SiGe (No. 156); DFT-PBEsol; volume per atom: 21.3 A^3/atom
CuAgN (No. 194); PBE+D3(BJ); volume per atom: 12.8 A^3/atom